1. Ca2GeSiN4 (I-4): r²SCAN electron Frohlich coupling 1.20, electron polaron binding 81 meV, electron polaron mass 0.46 m_e, mean longitudinal polar phonon 66 meV
2. MgGa2Te3Se (P1, triclinic): r2SCAN+rVV10 and r2SCAN electron Frohlich coupling 0.535, electron polaron binding 15 meV, electron polaron mass 0.44 m_e, mean longitudinal polar phonon 28 meV
3. monoclinic silicon arsenide: r2SCAN+rVV10 and r2SCAN electron Frohlich coupling 0.075, electron polaron binding 2.9 meV, electron polaron mass 0.38 m_e, hole Frohlich coupling 0.106, hole polaron binding 4.1 meV, hole polaron mass 0.59 m_e
4. cesium silver bismuth chloride double perovskite (Fm-3m, cubic): r2SCAN+rVV10 and r2SCAN electron Frohlich coupling 2.59, electron polaron binding 57 meV, electron polaron mass 0.65 m_e, hole Frohlich coupling 2.90, hole polaron binding 64 meV, hole polaron mass 0.88 m_e
5. β-vanadium(V) oxide: r2SCAN+rVV10 and r2SCAN electron Frohlich coupling 2.11, electron polaron binding 169 meV, electron polaron mass 2.1 m_e, hole Frohlich coupling 2.97, hole polaron binding 248 meV, hole polaron mass 5.8 m_e
6. BaSiSe3 (C2/m, monoclinic): r2SCAN+rVV10 and r2SCAN electron Frohlich coupling 3.31, electron polaron binding 56 meV, mean longitudinal polar phonon 16 meV
7. CZTS (P-42c, tetragonal): r²SCAN electron Frohlich coupling 0.156, electron polaron binding 5.5 meV, electron polaron mass 0.12 m_e, hole Frohlich coupling 0.352, hole polaron binding 13 meV, mean longitudinal polar phonon 36 meV
8. CsNdCdTe3 (Cmcm, orthorhombic): r2SCAN+rVV10 and r2SCAN electron Frohlich coupling 1.81, electron polaron binding 30 meV, electron polaron mass 0.82 m_e, hole Frohlich coupling 1.71, hole polaron binding 28 meV, hole polaron mass 0.66 m_e
9. Ca3Zr2SnN6 (C2/m, monoclinic): r²SCAN electron Frohlich coupling 1.07, electron polaron binding 77 meV, electron polaron mass 0.54 m_e, hole Frohlich coupling 1.35, hole polaron binding 97 meV, hole polaron mass 1.1 m_e
10. Rb4PbBr6 (R-3c, rhombohedral): r2SCAN+rVV10 and r2SCAN electron Frohlich coupling 7.02, hole Frohlich coupling 8.48, mean longitudinal polar phonon 16 meV
11. KSn(SO4)F (P-1): r²SCAN electron Frohlich coupling 6.25, hole Frohlich coupling 6.54, mean longitudinal polar phonon 38 meV
12. cesium hexafluorostannate (P-3m1, trigonal): r²SCAN electron Frohlich coupling 5.66, hole Frohlich coupling 29.6, mean longitudinal polar phonon 27 meV